When the (110) surface of RhCu4Zn5 (P4/mmm) (8.3 Å film) is calculated with r2SCAN+SOC, the work function is 4.74 eV.
We ran GGA-PBEsol on a B substitutional on Zn in stannite copper zinc germanium sulfide (I4̄2m) (site fraction 1/4) and found that its substitution energy is 1.79 eV.